Simulation summary

DFT-r2SCAN gives KAsOF4 (space group P21/c) a u<sub>rms</sub>(O) along a at 298 K of 0.143 Å, a root-mean-square displacement of oxygen atoms along b at 298 K of 0.144 Å, a root mean square atomic displacement (O, ∥ c, 298 K) of 0.130 Å, a u<sub>rms</sub>(F) along a at 298 K of 0.191 Å, a root-mean-square displacement of fluorine atoms along b at 298 K of 0.169 Å and a root mean square atomic displacement (F, ∥ c, 298 K) of 0.150 Å.